Computed values

## Ba2S3 in #14
r2SCAN meta-GGA results
mass density: 4.00 g cm⁻³
formation energy with respect to competing phases: 49 meV per atom
cohesion energy: 4.51 eV/atom
lab value: Ba2S3 (I41md): density = 4.13 g/cm³ (single crystal, X-ray density, X-ray diffraction)

## Ta2V3Si in P63/mmc, (20-23) surface
r2SCAN meta-GGA results
E_surf: 2.85 J m⁻²

## NbBO4 in #141
r2SCAN+rVV10 results
modulus of rigidity: 160 GPa
Young's modulus of elasticity: 405 GPa

## InNi2SbO6 in #146
r2SCAN+U results
volume per atom: 11.1 Å³/atom

## Ni13Mg2Ca3 (10-11) in #166
r2SCAN+rVV10 results
E_surf: 1.80 J m⁻²

## BaSrZrNbO6 in F-43m
r2SCAN meta-GGA results
modulus of rigidity: 92 GPa
Young's modulus of elasticity: 235 GPa

## H-LaBO3 in #11
the Bethe-Salpeter equation for an X-ray absorption spectrum (on r2SCAN's bands) results
X-ray absorption cross section at the first maximum of the oxygen K edge from the Bethe–Salpeter equation: 1.71 Mb

## NbSi in #63
r2SCAN, from the Fermi surface results
direction-averaged plasma frequency: 5.49 eV

## LiMgPtGe in F-43m
r2SCAN meta-GGA results
magnetic moment per atom: 0.00 μB/atom

## ZnNa2SiTe4 in #121, temperature: 900, bands: hse06, doping: 19
Boltzmann transport at a constant relaxation time (r2SCAN's bands fitted to HSE06's, with spin-orbit coupling) results
S (ne = 10¹⁹ cm⁻³, T = 900 K, constant τ): -278 μV K⁻¹
conductivity mass of electrons (n = 10¹⁹ cm⁻³, T = 900 K): 0.31 mₑ
n-type complexity factor Nv*K* at 900 K and n = 10¹⁹ cm⁻³: 0.9
doping-optimized n-type power factor at 900 K for a 10 fs scattering time: 10.4 μW/(cm K²)
(S²σ)_max for electron doping along the highest-PF axis (CRTA, τ = 10 fs, T = 900 K): 11.3 μW/(cm K²)
ratio of the maximum n-type power factor along the best axis to the worst-axis power factor at the same carrier concentration and 900 K: 1.1

## Ti3MgLa2Sr2O12 in #1
r2SCAN meta-GGA results
lattice contribution to the thermal conductivity at 300 K, maximized over direction (Boltzmann equation, r2SCAN functional): 2.59 W/(m·K)

## Bi2P2S3 in #166
optB86b-vdW results
volume per atom: 23.0 Å³/atom

## KDyTe2 in R-3m
r2SCAN meta-GGA results
ΔEf: -1.67 eV/atom

## Li3YMg4 in P4/mmm
r2SCAN meta-GGA results
magnetic moment per atom: 0.00 μB/atom

## TiV2O7 in Pa-3, gap: G0W0, wavelength: 248, period: 100, width: 30, height: 150
r2SCAN with the gap of G0W0 from r2SCAN, with independent particles results
n_film(248 nm): 2.62
k_film(248 nm): 1.26

## Hf2AlSi2 in Immm
r2SCAN meta-GGA results
ΔEf: -0.67 eV/atom